H₃Si-OCF₃ (g) | CCSD(T) at the basis limit | Si-O bond energy 5.432 eV | reaction energy with an F atom -1.099 eV | reaction energy with a CF radical -2.351 eV